Relaxed structures from a DFT study of Al(CH3)I2 adsorbed on Al-terminated D023-ZrAl3(110)

They can include metastable forms and reference structures, such as a clean host or a free molecule. Learned potentials proposed many of the starting structures, and made any amorphous part.

A slab (Al67CH3I2Zr18), relaxed in rev-vdW-DF2 with the first 48 atoms held:
91
Lattice="12.1265 0 0 -0.2084 12.1247 0 0 0 25" pbc="T T F"
Al 6.063 0 6
Al 0.993 1.01 6
Al 8.05 2.021 6
Al 2.979 3.031 6
Al 10.036 4.042 6
Al 4.966 5.052 6
Al -0.104 6.062 6
Al 6.952 7.073 6
Al 1.882 8.083 6
Al 8.938 9.094 6
Al 3.869 10.104 6
Al 10.925 11.114 6
Al 3.529 0.505 7.417
Zr 10.662 1.439 7.417
Zr 5.437 2.602 7.417
Al 0.444 3.537 7.417
Al 7.502 4.546 7.417
Zr 2.508 5.481 7.417
Zr 9.41 6.644 7.417
Al 4.416 7.579 7.417
Al 11.474 8.588 7.417
Zr 6.481 9.523 7.417
Zr 1.256 10.685 7.417
Al 8.389 11.62 7.417
Al 6.063 0 8.834
Al 0.993 1.01 8.834
Al 8.05 2.021 8.834
Al 2.979 3.031 8.834
Al 10.036 4.042 8.834
Al 4.966 5.052 8.834
Al -0.104 6.062 8.834
Al 6.952 7.073 8.834
Al 1.882 8.083 8.834
Al 8.938 9.094 8.834
Al 3.869 10.104 8.834
Al 10.925 11.114 8.834
Zr 3.451 0.581 10.25
Al 10.584 1.516 10.25
Al 5.515 2.525 10.25
Zr 0.522 3.46 10.25
Zr 7.423 4.623 10.25
Al 2.43 5.558 10.25
Al 9.488 6.567 10.25
Zr 4.495 7.502 10.25
Zr 11.396 8.665 10.25
Al 6.403 9.599 10.25
Al 1.334 10.608 10.25
Zr 8.467 11.543 10.25
Al 8.055 2.025 11.583
Al 10.025 4.039 11.609
Al -0.104 6.055 11.569
Al 1.886 8.082 11.583
Al 3.868 10.102 11.588
Al 5.855 12.123 11.587
Al 1.002 1.028 11.71
Al 2.967 3.024 11.697
Al 4.98 5.066 11.727
Al 6.941 7.057 11.72
Al 8.95 9.102 11.713
Al 10.912 11.105 11.716
Zr 5.44 2.59 13.048
Zr 2.504 5.494 13.046
Zr 9.429 6.634 13.037
Zr 10.625 1.453 13.08
Zr 6.466 9.526 13.053
Zr 1.256 10.678 13.051
Al 0.512 3.474 13.343
Al 3.436 0.593 13.359
Al 7.478 4.586 13.405
Al 4.483 7.518 13.419
Al 11.431 8.616 13.354
Al 8.441 11.528 13.364
Al 7.975 1.997 14.218
Al -0.086 6.082 14.217
Al 1.892 8.088 14.233
Al 3.858 10.113 14.245
Al 5.825 12.113 14.246
Al 10.069 4.107 14.365
Al 4.998 5.07 14.548
Al 6.96 7.048 14.537
Al 8.957 9.079 14.524
Al 10.94 11.019 14.519
Al 0.901 0.908 14.605
Al 3.037 3.1 14.577
Al 10.214 1.403 15.851
I 1.989 1.968 16.898
I 10.22 3.917 17.11
H 9.216 11.443 17.201
C 9.768 0.333 17.456
H 8.977 0.833 18.036
H 10.652 0.238 18.108

A slab (Al67CH3I2Zr18), relaxed in rev-vdW-DF2 with the first 48 atoms held:
91
Lattice="12.1265 0 0 -0.2084 12.1247 0 0 0 25" pbc="T T F"
Al 6.063 0 6
Al 0.993 1.01 6
Al 8.05 2.021 6
Al 2.979 3.031 6
Al 10.036 4.042 6
Al 4.966 5.052 6
Al -0.104 6.062 6
Al 6.952 7.073 6
Al 1.882 8.083 6
Al 8.938 9.094 6
Al 3.869 10.104 6
Al 10.925 11.114 6
Al 3.529 0.505 7.417
Zr 10.662 1.439 7.417
Zr 5.437 2.602 7.417
Al 0.444 3.537 7.417
Al 7.502 4.546 7.417
Zr 2.508 5.481 7.417
Zr 9.41 6.644 7.417
Al 4.416 7.579 7.417
Al 11.474 8.588 7.417
Zr 6.481 9.523 7.417
Zr 1.256 10.685 7.417
Al 8.389 11.62 7.417
Al 6.063 0 8.834
Al 0.993 1.01 8.834
Al 8.05 2.021 8.834
Al 2.979 3.031 8.834
Al 10.036 4.042 8.834
Al 4.966 5.052 8.834
Al -0.104 6.062 8.834
Al 6.952 7.073 8.834
Al 1.882 8.083 8.834
Al 8.938 9.094 8.834
Al 3.869 10.104 8.834
Al 10.925 11.114 8.834
Zr 3.451 0.581 10.25
Al 10.584 1.516 10.25
Al 5.515 2.525 10.25
Zr 0.522 3.46 10.25
Zr 7.423 4.623 10.25
Al 2.43 5.558 10.25
Al 9.488 6.567 10.25
Zr 4.495 7.502 10.25
Zr 11.396 8.665 10.25
Al 6.403 9.599 10.25
Al 1.334 10.608 10.25
Zr 8.467 11.543 10.25
Al 6.066 0.002 11.586
Al 8.047 2.018 11.584
Al 10.035 4.043 11.573
Al -0.102 6.064 11.557
Al 1.881 8.077 11.613
Al 3.871 10.094 11.569
Al 0.995 1.005 11.699
Al 2.964 3.02 11.706
Al 4.971 5.071 11.711
Al 6.936 7.06 11.719
Al 8.954 9.109 11.723
Al 10.911 11.092 11.725
Zr 10.644 1.442 13.045
Zr 5.431 2.616 13.048
Zr 9.413 6.636 13.046
Zr 6.478 9.539 13.043
Zr 2.484 5.473 13.086
Zr 1.276 10.662 13.051
Al 3.452 0.581 13.422
Al 0.512 3.438 13.403
Al 7.435 4.615 13.404
Al 4.459 7.539 13.351
Al 8.455 11.559 13.421
Al 11.44 8.635 13.457
Al 6.063 0.016 14.24
Al 8.028 2.022 14.237
Al 10.007 4.032 14.212
Al 11.959 6.032 14.194
Al 3.892 10.129 14.215
Al 1.932 8.096 14.381
Al 0.972 0.976 14.499
Al 4.98 5.071 14.525
Al 6.924 7.077 14.537
Al 8.949 9.102 14.544
Al 10.92 11.096 14.548
Al 3.047 3.02 14.65
Al 1.933 5.394 15.932
H 11.873 4.237 16.822
H 11.576 6.005 16.824
C 0.216 5.223 16.971
I 2.645 7.787 17.113
I 3.155 3.265 17.392
H 0.526 5.296 18.027

A slab (Al67CH3I2Zr18), relaxed in rev-vdW-DF2 with the first 48 atoms held:
91
Lattice="12.1265 0 0 -0.2084 12.1247 0 0 0 25" pbc="T T F"
Al 6.063 0 6
Al 0.993 1.01 6
Al 8.05 2.021 6
Al 2.979 3.031 6
Al 10.036 4.042 6
Al 4.966 5.052 6
Al -0.104 6.062 6
Al 6.952 7.073 6
Al 1.882 8.083 6
Al 8.938 9.094 6
Al 3.869 10.104 6
Al 10.925 11.114 6
Al 3.529 0.505 7.417
Zr 10.662 1.439 7.417
Zr 5.437 2.602 7.417
Al 0.444 3.537 7.417
Al 7.502 4.546 7.417
Zr 2.508 5.481 7.417
Zr 9.41 6.644 7.417
Al 4.416 7.579 7.417
Al 11.474 8.588 7.417
Zr 6.481 9.523 7.417
Zr 1.256 10.685 7.417
Al 8.389 11.62 7.417
Al 6.063 0 8.834
Al 0.993 1.01 8.834
Al 8.05 2.021 8.834
Al 2.979 3.031 8.834
Al 10.036 4.042 8.834
Al 4.966 5.052 8.834
Al -0.104 6.062 8.834
Al 6.952 7.073 8.834
Al 1.882 8.083 8.834
Al 8.938 9.094 8.834
Al 3.869 10.104 8.834
Al 10.925 11.114 8.834
Zr 3.451 0.581 10.25
Al 10.584 1.516 10.25
Al 5.515 2.525 10.25
Zr 0.522 3.46 10.25
Zr 7.423 4.623 10.25
Al 2.43 5.558 10.25
Al 9.488 6.567 10.25
Zr 4.495 7.502 10.25
Zr 11.396 8.665 10.25
Al 6.403 9.599 10.25
Al 1.334 10.608 10.25
Zr 8.467 11.543 10.25
Al 6.074 0.003 11.608
Al 8.044 2.016 11.583
Al 10.036 4.043 11.587
Al -0.104 6.064 11.588
Al 1.878 8.085 11.583
Al 3.868 10.111 11.569
Al 1.005 1.018 11.697
Al 2.971 3.013 11.71
Al 4.979 5.061 11.716
Al 6.941 7.064 11.713
Al 8.95 9.109 11.72
Al 10.911 11.1 11.727
Zr 10.659 1.452 13.048
Zr 6.462 9.532 13.037
Zr 1.26 10.672 13.046
Zr 5.474 2.588 13.081
Zr 2.508 5.488 13.051
Zr 9.425 6.64 13.053
Al 3.46 0.567 13.343
Al 0.536 3.448 13.359
Al 7.449 4.638 13.364
Al 4.46 7.55 13.354
Al 11.407 8.649 13.419
Al 8.413 11.58 13.405
Al 8.124 2.045 14.219
Al 10.065 4.054 14.246
Al -0.094 6.053 14.245
Al 1.872 8.078 14.233
Al 3.85 10.084 14.217
Al 5.822 12.059 14.365
Al 4.95 5.147 14.518
Al 6.933 7.087 14.524
Al 8.931 9.119 14.537
Al 10.893 11.097 14.548
Al 0.936 0.941 14.577
Al 3.071 3.133 14.605
Al 5.882 2.635 15.852
I 1.984 2.074 16.899
I 5.88 0.12 17.11
H 6.654 4.722 17.208
C 6.32 3.704 17.46
H 7.114 3.209 18.039
H 5.435 3.788 18.112

A slab (Al67CH3I2Zr18), relaxed in rev-vdW-DF2 with the first 48 atoms held:
91
Lattice="12.1265 0 0 -0.2084 12.1247 0 0 0 25" pbc="T T F"
Al 6.063 0 6
Al 0.993 1.01 6
Al 8.05 2.021 6
Al 2.979 3.031 6
Al 10.036 4.042 6
Al 4.966 5.052 6
Al -0.104 6.062 6
Al 6.952 7.073 6
Al 1.882 8.083 6
Al 8.938 9.094 6
Al 3.869 10.104 6
Al 10.925 11.114 6
Al 3.529 0.505 7.417
Zr 10.662 1.439 7.417
Zr 5.437 2.602 7.417
Al 0.444 3.537 7.417
Al 7.502 4.546 7.417
Zr 2.508 5.481 7.417
Zr 9.41 6.644 7.417
Al 4.416 7.579 7.417
Al 11.474 8.588 7.417
Zr 6.481 9.523 7.417
Zr 1.256 10.685 7.417
Al 8.389 11.62 7.417
Al 6.063 0 8.834
Al 0.993 1.01 8.834
Al 8.05 2.021 8.834
Al 2.979 3.031 8.834
Al 10.036 4.042 8.834
Al 4.966 5.052 8.834
Al -0.104 6.062 8.834
Al 6.952 7.073 8.834
Al 1.882 8.083 8.834
Al 8.938 9.094 8.834
Al 3.869 10.104 8.834
Al 10.925 11.114 8.834
Zr 3.451 0.581 10.25
Al 10.584 1.516 10.25
Al 5.515 2.525 10.25
Zr 0.522 3.46 10.25
Zr 7.423 4.623 10.25
Al 2.43 5.558 10.25
Al 9.488 6.567 10.25
Zr 4.495 7.502 10.25
Zr 11.396 8.665 10.25
Al 6.403 9.599 10.25
Al 1.334 10.608 10.25
Zr 8.467 11.543 10.25
Al 8.049 2.019 11.588
Al 10.036 4.04 11.588
Al -0.099 6.067 11.584
Al 1.872 8.081 11.608
Al 3.869 10.096 11.569
Al 5.859 12.123 11.583
Al 1.004 1.019 11.713
Al 2.967 3.022 11.715
Al 4.975 5.07 11.71
Al 6.94 7.065 11.697
Al 8.953 9.108 11.727
Al 10.914 11.098 11.72
Zr 9.413 6.631 13.048
Zr 6.477 9.536 13.046
Zr 1.275 10.676 13.037
Zr 10.647 1.443 13.053
Zr 5.438 2.595 13.051
Zr 2.472 5.495 13.081
Al 4.486 7.516 13.343
Al 3.486 0.533 13.354
Al 0.496 3.445 13.365
Al 7.41 4.635 13.359
Al 11.451 8.627 13.405
Al 8.456 11.559 13.419
Al 6.074 0.005 14.233
Al 8.04 2.03 14.245
Al 10.007 4.03 14.246
Al 11.95 6.038 14.221
Al 3.887 10.124 14.217
Al 1.915 8.149 14.364
Al 1.012 0.996 14.524
Al 2.995 2.936 14.517
Al 8.971 9.111 14.548
Al 10.933 11.089 14.537
Al 4.875 4.95 14.603
Al 7.01 7.142 14.577
Al 2.075 5.452 15.853
I 5.959 6.011 16.898
I 2.059 7.967 17.11
H 1.353 3.354 17.223
C 1.673 4.379 17.466
H 2.568 4.313 18.108
H 0.878 4.861 18.055

A slab (Al67CH3I2Zr18), relaxed in rev-vdW-DF2 with the first 48 atoms held:
91
Lattice="12.1265 0 0 -0.2084 12.1247 0 0 0 25" pbc="T T F"
Al 6.063 0 6
Al 0.993 1.01 6
Al 8.05 2.021 6
Al 2.979 3.031 6
Al 10.036 4.042 6
Al 4.966 5.052 6
Al -0.104 6.062 6
Al 6.952 7.073 6
Al 1.882 8.083 6
Al 8.938 9.094 6
Al 3.869 10.104 6
Al 10.925 11.114 6
Al 3.529 0.505 7.417
Zr 10.662 1.439 7.417
Zr 5.437 2.602 7.417
Al 0.444 3.537 7.417
Al 7.502 4.546 7.417
Zr 2.508 5.481 7.417
Zr 9.41 6.644 7.417
Al 4.416 7.579 7.417
Al 11.474 8.588 7.417
Zr 6.481 9.523 7.417
Zr 1.256 10.685 7.417
Al 8.389 11.62 7.417
Al 6.063 0 8.834
Al 0.993 1.01 8.834
Al 8.05 2.021 8.834
Al 2.979 3.031 8.834
Al 10.036 4.042 8.834
Al 4.966 5.052 8.834
Al -0.104 6.062 8.834
Al 6.952 7.073 8.834
Al 1.882 8.083 8.834
Al 8.938 9.094 8.834
Al 3.869 10.104 8.834
Al 10.925 11.114 8.834
Zr 3.451 0.581 10.25
Al 10.584 1.516 10.25
Al 5.515 2.525 10.25
Zr 0.522 3.46 10.25
Zr 7.423 4.623 10.25
Al 2.43 5.558 10.25
Al 9.488 6.567 10.25
Zr 4.495 7.502 10.25
Zr 11.396 8.665 10.25
Al 6.403 9.599 10.25
Al 1.334 10.608 10.25
Zr 8.467 11.543 10.25
Al 6.06 0 11.585
Al 8.049 2.027 11.563
Al 10.035 4.044 11.603
Al 12.02 6.064 11.603
Al 1.876 8.084 11.563
Al 3.869 10.107 11.585
Al 1.004 1.026 11.719
Al 2.964 3.021 11.719
Al 4.979 5.066 11.717
Al 6.947 7.055 11.714
Al 8.956 9.098 11.713
Al 10.912 11.101 11.717
Zr 10.646 1.441 13.038
Zr 5.438 2.59 13.045
Zr 2.507 5.497 13.037
Zr 1.268 10.685 13.044
Zr 9.43 6.624 13.097
Zr 6.488 9.516 13.055
Al 3.455 0.578 13.434
Al 0.47 3.511 13.434
Al 7.454 4.575 13.359
Al 4.479 7.515 13.398
Al 11.445 8.634 13.359
Al 8.454 11.559 13.397
Al 8.029 1.989 14.214
Al 1.914 8.105 14.214
Al 3.878 10.114 14.238
Al 5.845 12.115 14.238
Al 10.004 3.996 14.354
Al -0.059 6.095 14.352
Al 0.981 1.034 14.54
Al 2.956 3.043 14.54
Al 4.979 5.056 14.541
Al 6.927 7.071 14.525
Al 8.941 9.119 14.524
Al 10.922 11.102 14.54
Al 9.554 6.515 16.014
I 9.418 3.853 17.044
I 0.092 6.687 17.041
H 7.587 7.227 17.57
C 8.677 7.397 17.566
H 8.842 8.487 17.561
H 9.088 6.997 18.506
